{"compound": "Mn2ZnAl", "space_group": "No. 123", "method": "r²SCAN", "single-crystal elastic constant C13 [GPa]": 72.73, "single-crystal elastic constant C33 [GPa]": 120.6, "single-crystal elastic constant C44 [GPa]": 103.8, "maximum site-projected spin moment [μ_B]": 3.260, "Poisson's ratio (Hill)": 0.220, "polycrystalline longitudinal elastic wave velocity v_l [km/s]": 5.472}
{"compound": "La3CoGa3Ge2", "space_group": "No. 189", "method": "GGA-PBEsol", "single-crystal elastic constant C13 [GPa]": 57.00, "single-crystal elastic constant C33 [GPa]": 148.4, "single-crystal elastic constant C44 [GPa]": 66.72, "maximum site-projected spin moment [μ_B]": 0.207, "Poisson's ratio (Hill)": 0.261, "polycrystalline longitudinal elastic wave velocity v_l [km/s]": 4.295}
{"compound": "In2Al4P5As", "space_group": "P3m1", "method": "GGA-PBEsol", "single-crystal elastic constant C13 [GPa]": 41.13, "single-crystal elastic constant C33 [GPa]": 156.2, "single-crystal elastic constant C44 [GPa]": 31.28, "Poisson's ratio (Hill)": 0.287, "empirically estimated Vickers hardness [GPa]": 5.791}
{"compound": "Cs2NbSeCl5", "space_group": "No. 107", "method": "GGA-PBEsol", "single-crystal elastic constant C13 [GPa]": 8.03, "single-crystal elastic constant C33 [GPa]": 15.67, "single-crystal elastic constant C44 [GPa]": 6.52, "Poisson's ratio (Hill)": 0.281, "polycrystalline longitudinal elastic wave velocity v_l [km/s]": 2.271, "polycrystalline transverse sound velocity [km/s]": 1.254}
{"compound": "NiAuSnSb", "space_group": "No. 156", "method": "GGA-PBEsol", "single-crystal elastic constant C13 [GPa]": 76.76, "single-crystal elastic constant C33 [GPa]": 184.0, "single-crystal elastic constant C44 [GPa]": 40.08, "Poisson's ratio (Hill)": 0.343, "polycrystalline longitudinal elastic wave velocity v_l [km/s]": 3.888, "polycrystalline transverse sound velocity [km/s]": 1.901}
{"compound": "RuNiCu2", "space_group": "No. 160", "method": "GGA-PBEsol", "single-crystal elastic constant C13 [GPa]": 127.8, "single-crystal elastic constant C33 [GPa]": 359.8, "single-crystal elastic constant C44 [GPa]": 78.05, "Poisson's ratio (Hill)": 0.319, "polycrystalline longitudinal elastic wave velocity v_l [km/s]": 5.751, "polycrystalline transverse sound velocity [km/s]": 2.963}
{"compound": "ScCuOS", "space_group": "No. 166", "method": "GGA-PBEsol", "single-crystal elastic constant C13 [GPa]": 94.75, "single-crystal elastic constant C33 [GPa]": 220.1, "single-crystal elastic constant C44 [GPa]": 72.31, "Poisson's ratio (Hill)": 0.314, "polycrystalline longitudinal elastic wave velocity v_l [km/s]": 6.619, "polycrystalline transverse sound velocity [km/s]": 3.449}
{"compound": "PtAgBi2", "space_group": "No. 164", "method": "GGA-PBEsol", "single-crystal elastic constant C13 [GPa]": 61.90, "single-crystal elastic constant C33 [GPa]": 138.1, "single-crystal elastic constant C44 [GPa]": 29.02, "Poisson's ratio (Hill)": 0.372, "polycrystalline longitudinal elastic wave velocity v_l [km/s]": 3.088, "polycrystalline transverse sound velocity [km/s]": 1.392}